Computed values

PBEsol run on Mg2PdZn5 in No. 139 finished: density of states within about 0.4 eV of the Fermi level = 0.317 states/eV per atom